DFT results

r2SCAN on r2SCAN+rVV10 geometries run on bare Mo(110) slab, surface Mo atom (bonded to 2 H and 10 Mo, and to S of the adsorbate; 0.1 Å above the adsorbate-free surface's top heavy atom) beside reacted H2S (split into S (on Mo) and 2 × H (on Mo)), surface coverage 0.89 nm⁻² (remark: other products may be lower) finished: Bader charge of Mo (ground state) = 0.42 e, Bader charge of Mo (with the core hole, counting its charge) = -0.03 e
DD-RSH-CAM run on cubic BAs [F-43m], Mo on B's site finished: emission width at 300 K (electron capture at charge +1) = 0.20 eV